Calculated properties

Q: What does hybrid DFT (HSE06) give for Ce on Zr's site in HfZrO4 (P-1) (an ordered alloy)?
A: The nearest-neighbor Ce-O distance (charge state 0) is 2.12 Å, the cerium displacement from the lattice site in the 0 charge state is 0.05 Å, the nearest-neighbor Ce-O distance (charge state -1) is 2.23 Å and the cerium displacement from the lattice site in the -1 charge state is 0.09 Å.